First-principles data

When GePbCSn (space group P3m1) is calculated with DFT-PBEsol, the lattice constant a is 3.991 Å, the lattice constant c is 6.741 Å, the density is 7.332 g/cm³, the mean distance to the nearest neighbour is 2.339 Å and the shortest distance between two atoms is 2.193 Å.